DFT results

Ga$_7$AuLa$_2$ [P$\bar{4}$m2], He$_{\mathrm{i}}^{×}$, 30-atom supercell, elemental reference states | DFT-PBEsol | energy of formation 1.89 eV
Ta$_2$MgS$_4$ [Imm2], V$_{\mathrm{S}}^{×}$ (4-fold site), 35-atom supercell, elemental reference states | MACE-MPA-0+D3(BJ) (machine-learned potential) | energy of formation 3.79 eV
AgNbTaS$_4$, Ag$_{\mathrm{Nb}}^{×}$ in a sheet, 28-atom supercell, elemental reference states | optB86b-vdW (remark: doubtful: it includes the strain energy of another functional's geometry) | energy of formation 4.54 eV
GaAl3As3Sb [Pmm2], neutral As-on-Ga antisite, 32-atom cell, from the pure elements | DFT-HSE06 (remark: doubtful: it includes the strain energy of another functional's geometry) | energy of formation 2.33 eV
trigonal tellurium, Li$_{\mathrm{i}}^{×}$, 27-atom supercell, elemental reference states | MACE-MPA-0 (machine-learned potential) (remark: doubtful: it relaxed to a cell whose proportions differ from the given one's by over 8%) | energy of formation -0.88 eV
PdIr$_2$Y$_3$ [Cmmm], Pd$_{\mathrm{Ir}}^{×}$, 24-atom supercell, elemental reference states | DFT-HSE06 (remark: doubtful: it includes the strain energy of another functional's geometry) | energy of formation -0.26 eV
Ba3Sc2TaO9 [P-3m1], neutral Ta-on-Sc antisite, 30-atom cell, from the pure elements | DFT-r2SCAN | energy of formation -3.95 eV
KInP [C2/m], neutral Li interstitial, 36-atom cell, from the pure elements | SevenNet-l3i5 (machine-learned potential) | energy of formation 0.27 eV
Al$_5$Ga$_3$P$_8$ [R3m], Al$_{\mathrm{P}}^{×}$ (site 7 of 8), 48-atom supercell, elemental reference states | DFT-PBEsol | energy of formation 4.01 eV
Cu$_6$ScSi$_2$ [P4/mmm], Si$_{\mathrm{Cu}}^{×}$ (12-fold site), 36-atom supercell, elemental reference states | SevenNet-0 (machine-learned potential) (remark: doubtful: it relaxed to a cell whose proportions differ from the given one's by over 8%) | energy of formation -0.91 eV
Sc$_6$Ge$_2$PTe$_3$ [C2/m], V$_{\mathrm{Te}}^{×}$ (site 1 of 2), 36-atom supercell, elemental reference states | DFT-PBEsol | energy of formation 3.51 eV
Hf$_3$S$_4$Te$_2$ [P$\bar{3}$m1], V$_{\mathrm{S}}^{×}$ (site 2 of 2), 36-atom supercell, elemental reference states | DFT-r2SCAN (remark: doubtful: it includes the strain energy of another functional's geometry) | energy of formation 4.64 eV
TaZr$_2$Ba$_3$O$_9$ [P$\bar{3}$m1], Zr$_{\mathrm{Ba}}^{×}$ (site 2 of 2), 30-atom supercell, elemental reference states | DFT-HSE06 (remark: doubtful: it includes the strain energy of another functional's geometry) | energy of formation 3.94 eV
Au3Ag7Al [P3], neutral Au vacancy, 33-atom cell, from the pure elements | AM05 (remark: doubtful: it includes the strain energy of another functional's geometry) | energy of formation 1.30 eV
Sc2CuGa2 [P4/mbm], neutral Ga-on-Cu antisite, 30-atom cell, from the pure elements | DFT-r2SCAN | energy of formation -0.79 eV
AlZnCuSc [F$\bar{4}$3m], Sc$_{\mathrm{Zn}}^{×}$, 32-atom supercell, elemental reference states | DFT-HSE06 (remark: doubtful: it includes the strain energy of another functional's geometry) | energy of formation 1.80 eV
TaHf$_4$C$_5$ [R$\bar{3}$m], V$_{\mathrm{C}}^{×}$ (site 1 of 3), 30-atom supercell, elemental reference states | revTPSS (remark: doubtful: it includes the strain energy of another functional's geometry) | energy of formation 1.57 eV
YbBi2O4Br [P4/mmm], neutral O vacancy, 32-atom cell, from the pure elements | DFT-PBEsol (remark: doubtful: the result may have an error that comes from the set-up or the analysis) | energy of formation -0.10 eV
Pd$_4$RhFe$_4$ [I4/mmm], Rh$_{\mathrm{Pd}}^{×}$, 27-atom supercell, elemental reference states | DFT-PBEsol | energy of formation 0.14 eV
Rh$_4$MnLa$_2$Ge$_3$ [P$\bar{4}$m2], V$_{\mathrm{La}}^{×}$, 30-atom supercell, elemental reference states | DFT-PBEsol (remark: not the ground state) | energy of formation 4.32 eV
Mg3Zn2Sn [P4/mmm], neutral Zn-on-Sn antisite, 54-atom cell, from the pure elements | vdW-DF3-opt1 (remark: doubtful: it includes the strain energy of another functional's geometry) | energy of formation 0.48 eV
AlCuMg$_{14}$ [P$\bar{6}$m2], Al$_{\mathrm{Mg}}^{×}$ (next to 12 Mg), 48-atom supercell, elemental reference states | PET-OMAD-S (machine-learned potential) | energy of formation -0.08 eV
Ca$_3$GeN$_3$ [R$\bar{3}$], V$_{\mathrm{Ca}}^{×}$, 28-atom supercell, elemental reference states | DFT-r2SCAN | energy of formation 3.54 eV
Al7P3As4 [R3m], neutral As vacancy (site 4 of 4), 42-atom cell, from the pure elements | rev-vdW-DF2 (remark: doubtful: it includes the strain energy of another functional's geometry) | energy of formation 3.58 eV
Sc$_3$AsTe$_3$ [P2$_1$/m], V$_{\mathrm{Sc}}^{×}$ (next to 1 As and 5 Te), 28-atom supercell, elemental reference states | MS-PBEl (remark: doubtful: it includes the strain energy of another functional's geometry) | energy of formation 5.12 eV
Al$_4$Pd$_2$RuLa [R$\bar{3}$m], Al$_{\mathrm{La}}^{×}$, 32-atom supercell, elemental reference states | DFT-HSE06 (remark: doubtful: it includes the strain energy of another functional's geometry) | energy of formation 3.35 eV
SnZr$_5$Sb$_2$ [C2/c], V$_{\mathrm{Zr}}^{×}$ (site 1 of 3), 32-atom supercell, elemental reference states | PET-MAD-S 1.6 (machine-learned potential) | energy of formation 2.14 eV
NbTaAl$_2$O$_8$ [Cm], V$_{\mathrm{O}}^{×}$ (site 6 of 8), 36-atom supercell, elemental reference states | MACE-MPA-0 (machine-learned potential) | energy of formation 5.58 eV
MgCdHg2Se4 [P3m1], neutral Mg vacancy, 32-atom cell, from the pure elements | DFT-PBEsol | energy of formation 4.47 eV
Sc$_{10}$Ge$_3$As$_3$ [P$\bar{6}$2m], Ge$_{\mathrm{As}}^{×}$, 32-atom supercell, elemental reference states | DFT-PBEsol | energy of formation 0.74 eV
Ni$_4$Pd$_3$IrSi$_8$ [Cm], V$_{\mathrm{Ni}}^{×}$ (site 2 of 3), 32-atom supercell, elemental reference states | DFT-PBEsol | energy of formation 2.14 eV
Au$_3$NiAs$_8$ [R$\bar{3}$], V$_{\mathrm{As}}^{×}$ (next to 1 As, 2 Au and 1 Ni), 24-atom supercell, elemental reference states | SCAN+rVV10 (remark: doubtful: it includes the strain energy of another functional's geometry) | energy of formation 1.67 eV